We ran r2SCAN+rVV10 on a slab model of the tetragonal HfO2 (112) surface (P42/nmc, free-standing, 8 cation layers) (orientation given for a 3.6 × 3.6 × 5.2 Å bulk cell, top and bottom each with 3 × (O exchanged for 2 F) per 36 Å²) (remark: not checked against measurements; it may have no barrier to the lower form; only metastable) and found that its d_7,8 (cation layers numbered from the higher-E_vac surface) is 1.758 angstrom.
When bulk diffusion of Cl in W is calculated with r2SCAN meta-GGA (remark: this method missed its lab check), the diffusion activation energy Q, including any defect formation is 3.98 eV.
We ran rev-vdW-DF2//r2SCAN+rVV10 on MoO2Cl2 adsorbed on tetragonal SrTiO3(001) with a hydroxylated SrO termination carrying 3.3 OH shared between two Sr atoms and 3.3 lattice OH per square nanometre (molecular adsorbate, areal density 0.83 nm⁻²) (remark: not checked against measurements; the real surface's reconstruction is left out; the surface is metastable, as it has a lower form; at best metastable, as a reacted form is lower in r2SCAN+rVV10) and found that its E_ads (negative for stable adsorption) is -2.95 eV.
When substitutional Cu on the Al site at the P-core 30° Shockley partial in AlP (space group F-43m, cubic) (Burgers vector 1/6⟨112⟩, line along ⟨110⟩, glide plane (111), core structure: glide set, with its core atoms paired along the line, one defect per 15.5 Å of line) is calculated with r2SCAN meta-GGA (remark: this method missed its lab check in Si; includes the potential of a charged line, which depends on the cell), the binding energy to the dislocation (positive = attractive) at a Fermi level 1.04 eV above the VBM is 0.95 eV and the binding energy to the dislocation (positive = attractive) at a Fermi level 1.38 eV above the VBM is 0.77 eV.
We ran GGA-PBEsol on the band of the O-H stretch of OH bonded to Si (one mode per cell) at the reacting site before the step O-SiMe3* + AlMe3 → O-AlMe2* + SiMe4 (earlier: SiMe3(NMe2) binds at O-H and loses NMe2 as HNMe2) on α-cristobalite SiO2(101) surface with 4.9 single silanol groups per nm² (1.6 nm² supercell) (remark: not checked against measurements; rough, from few k-points) and found that its total in-plane IR intensity per cell (both components added) is 250 km/mol.
When the recoil ejection of Cl from the surface of clean Mo(100) surface after addition of 2.5 Cl/nm² (outermost surface Cl, 2-fold coordinated to Mo, one run after a 4.989 eV kick straight out along the normal, lateral cell area 0.79 nm², 0 K) is calculated with r2SCAN molecular dynamics (remark: the fragment may still share charge with the slab where its flight was stopped), the outward normal displacement of Cl at t = 10.13 fs is 0.51 angstrom, the outward normal displacement of Cl at t = 22.11 fs is 1.05 angstrom, the outward normal displacement of Cl at t = 36.32 fs is 1.58 angstrom, the outward normal displacement of Cl at t = 50.33 fs is 2.02 angstrom and the outward normal displacement of Cl at t = 70.07 fs is 2.55 angstrom.
We ran r2SCAN+rVV10 on hexafluoroacetylacetone (enol) adsorbed on fluorinated rutile SnO2(110), with 4.7 terminal F and 4.7 bridging F per nm² (molecular adsorbate, areal density 0.78 nm⁻²) (remark: the gap nearly closes, so it's sensitive to the cell and method) and found that its E_def,surf is 0.07 eV, its adsorbate deformation energy is 0.06 eV, its interaction energy of the strained adsorbate and surface in the distortion/interaction analysis is -0.83 eV and its nonlocal dispersion contribution to the adsorption energy is -0.38 eV.
When a 5-atom Mo cluster on the bare IrO2(110) surface is calculated with r2SCAN+rVV10 (remark: the thin slab distorts; this method missed its lab check; reactions weren't searched for, so a lower one may exist), the energy of the configuration with broken surface bonds relative to the lowest-energy intact one is -1.36 eV.
When Au on Zn's site in wurtzite ZnO (space group P63mc) (net spin 0 μB at charge +1 and 1 μB at charge 0) is calculated with HISS, the mass-weighted lattice relaxation ΔQ between the +1 and 0 charge states is 6.96 amu^½ Å and the peak atomic displacement for the +1/0 charge-state pair is 0.91 angstrom.
We ran HSE06 hybrid DFT on a Cr-for-Al substitution (CrAl) in B3 AlAs (most favourable atomic arrangement for each defect charge) (remark: not checked against measurements) and found that its ΔEf (q = +1, EF = E_VBM) at a hydrostatic volume change ΔV/V0 = -1.5% is 4 meV, its ΔEf (q = +1, EF = E_VBM) at a hydrostatic volume change ΔV/V0 = +1.5% is -4 meV, its formation energy shift for q = +1 at EF = EV under -2% in-plane biaxial strain on (001), energetically preferred orientation is 63 meV, its formation energy shift for q = +1 at EF = EV under +2% in-plane biaxial strain on (001), energetically preferred orientation is 109 meV, its ΔE_form (-1% strain, uniaxial stress ∥ [110], q = +1, EF at VBM, most stable orientation) is 61 meV and its ΔE_form (+1% strain, uniaxial stress ∥ [110], q = +1, EF at VBM, most stable orientation) is 28 meV.
When Mg on Si's site next to P on C's site in 4H-SiC (space group P63mc) (4H polytype, charge 0, Cs but nearly C3v symmetry, local vibrational mode: the 2nd highest of 4, in a phonon gap) is calculated with HSE06 at r2SCAN's lattice (remark: its lab check passed, but had no case like this), the harmonic wavenumber ν̃ is 721 cm⁻¹.
When the aqueous cleavage of the Si-O bond of SiF3-OSi(OH)3 (a cluster model of SiO2) by water (4 further explicit waters, in pure water, associative path) is calculated with ωB97M-V/SMD//B3LYP-D4 (remark: this method missed its lab check), the gas-phase ΔEel part of the activation Gibbs energy at 25 °C is -6.3 kJ/mol, the continuum solvation contribution to the Gibbs energy of activation at 25 °C is -22.1 kJ/mol, the ZPE part of the Gibbs barrier (25 °C) is 8.9 kJ/mol, the thermal contribution to the activation enthalpy (excluding zero-point energy) at 25 °C is -2.5 kJ/mol and the entropic contribution (−TΔS‡) to the Gibbs free energy of activation at 25 °C is 57.1 kJ/mol.
When gaseous Si(iBu)Cl3 (name: trichloro(isobutyl)silane) is calculated with G0W0@ωB97X-D3(BJ)//ωB97X-D3(BJ) (remark: not checked against measurements), the negative of the energy of occupied level 17 relative to vacuum, counted from the highest, degenerate levels grouped is 22.6 eV, the negative of the energy of occupied level 18 relative to vacuum, counted from the highest, degenerate levels grouped is 25.3 eV, the negative of the energy of occupied level 19 relative to vacuum, counted from the highest, degenerate levels grouped is 25.7 eV and the negative of the energy of occupied level 20 relative to vacuum, counted from the highest, degenerate levels grouped is 26.3 eV.
We ran GGA-PBEsol on the band of the O-H stretch of OH bonded to Ga (2 modes per cell) at the reacting site after the step O-H* + MoO2Cl2 → O-MoO2Cl* + HCl on GaAs(110), with one OH on each top Ga and one H on each top As (1.4 nm² cell) (remark: the product may have lower forms) and found that its intensity-weighted mean harmonic frequency is 3678 cm⁻¹.
When an In atom (neighbours O at 2.04, 2.06, 2.13, 2.19 and 2.20 Å; nearest metal Ga at 2.85 Å; 7.24 Å from the defect) at an O vacancy holding one H (charge 0; as H on metal; the missing O was bonded to 1 In, 1 Ga and 2 Zn; nearest metals Zn at 2.0 Å, Zn at 2.0 Å, Ga at 2.5 Å, In at 2.6 Å and Ga at 3.3 Å) in a-InGaZnO4 is calculated with r2SCAN meta-GGA (remark: a learned potential made the glass; this form is never the stable one in HSE06), the s-projected atomic spin population (PAW sphere) is 0.002 electrons, the p-projected spin density integrated over the atomic PAW sphere is 0.001 electrons and the spin-up minus spin-down d occupation in the atom's PAW sphere is 0.001 electrons.
When the band of the symmetric Si-C stretch of CH3 bonded to Si (one mode per cell) at the reacting site after the step N-H* + SiMe3(NMe2) → N-SiMe3* + HNMe2 on NH2/H-terminated GaN(10-10) (one NH2 on each surface Ga, one H on each surface N) (1.0 nm² supercell) is calculated with r2SCAN+rVV10 (remark: the product may have lower forms), the band position (harmonic approximation) is 627 cm⁻¹ and the ν̃_harm with H replaced by ²H is 558 cm⁻¹.
We ran RPBE on rescaled rev-vdW-DF2 geometries on N penetration into NiSi(010) (Ni/Si termination) (b<a<c, 1.7 N/nm², from the preferred site on the surface down to the preferred site no deeper than 2.15 Å) (remark: not checked against measurements; a whole plane shifted sideways, so it may depend on the slab's size) and found that its overall activation barrier Ea (not ZPE-corrected) is 2.14 eV.
When a Ga-for-Ta substitution (GaTa) in Ta4N5 (space group I4/m, tetragonal) is calculated with optB86b-vdW on r2SCAN geometries (remark: not checked against measurements), the Ga impurity formation energy, referenced to bulk Ga and bulk Ta is 3.28 eV.
When an N atom (bonded to 4 Si at 1.75 to 1.93 Å; 2.1 Å from the defect's centre; 4.2 Å into the amorphous Si3N4 from the interface at the N face (000-1) of GaN) at an N vacancy (charge +1; 4.0 Å into the amorphous Si3N4 from the interface at the N face (000-1) of GaN) in a stack of Si3N4 on the polar planes of GaN is calculated with PBEsol ΔSCF on HSE06 geometries (remark: atoms' shifts narrowly missed their lab check; one small model of the interface; includes this model's interface dipole), the N 1s binding energy shift referenced to the average in the interior of defect-free GaN is 1.54 eV, the initial-state (IS) core-level shift ΔEIS of N 1s, with the mean binding energy inside the defect-free GaN taken as zero is 0.88 eV and the core-hole relaxation part of the N 1s chemical shift with respect to the mean line inside the defect-free GaN is 0.66 eV.
When a Zn atom (bonded to 4 O; 2.36 Å from the defect) at interstitial H (charge +1; as a hydroxyl; nearest metals Zn at 2.4 Å, Zn at 2.5 Å, In at 2.5 Å, Ga at 2.7 Å and In at 2.7 Å) in amorphous InGaZnO_x (In/Ga/Zn molar ratio 2/1/3) is calculated with LAK on r2SCAN geometries (remark: such values missed their lab check; a learned potential made the glass; includes a lasting rearrangement of the glass), the ⁶⁷Zn quadrupolar coupling constant C_Q is -20.9 MHz.
We ran RPBE//r2SCAN+rVV10 on the etch step *La + *OH + HF(g) → *La-F + H2O(g) (HF turning OH into H2O; once the site has reacted with 1 HF) on bare hexagonal La2O3(0001) (1.20 nm² cell) (remark: not checked against measurements) and found that its energy of reaction for infinitely separated reactants and products is -0.75 eV.
We ran r2SCAN meta-GGA on an O atom (bonded to 2 In and 1 Ga; 3.73 Å from the defect) at an O vacancy (charge 0; the missing O was bonded to 3 In; nearest metals In at 1.8 Å, In at 2.0 Å, In at 2.5 Å, Zn at 3.4 Å and Ga at 3.5 Å) in amorphous InGaZnO_x (In/Ga/Zn molar ratio 2/3/1) (remark: such values missed their lab check; a learned potential made the glass; the sign means little, as η is near 1) and found that its nuclear quadrupole coupling constant C_Q of ¹⁷O is -4.02 MHz and its EFG tensor asymmetry is 0.98.
We ran harmonic transition-state theory on RPBE//rev-vdW-DF2 on the reaction AlH3(N(CH3)3)* → AlH2(N(CH3)3)* + H* on Al/Ir-terminated IrAl(110) precovered with 3.9 Al per nm² (1.02 nm² surface supercell) (remark: the barrier may be far too high, as the path may not begin at the reactant's lowest pose; the saddle has no imaginary mode on a rigid slab; an earlier saddle may be higher; may be too fast, as any rise to the separated fragments isn't counted) and found that its base-10 logarithm of the reactive sticking coefficient at 300 °C is 0.0.
When the etch step (*N)SiCl3 + HCl(g) + H2O(g) → *NH + H2O(g) + SiCl4(g) (HCl breaking the last Si-N back bond, with H2O as the proton's relay; once the site has reacted with 2 HCl) on β-Si3N4(0001) with a mixed termination of 6.0 NH and 6.0 Cl per nm² (1.50 nm² supercell) is calculated with transition-state theory on r2SCAN+rVV10 (remark: this method missed its lab check on barriers; includes the strain of a crowded layer), the log10 of the rate constant in s⁻¹ for reaction from the adsorbed state at 25 °C is -12.2, the log10 of the rate constant in s⁻¹ for reaction from the adsorbed state at 250 °C is -2.4 and the log10 of the rate constant in s⁻¹ for reaction from the adsorbed state at 600 °C is 2.7.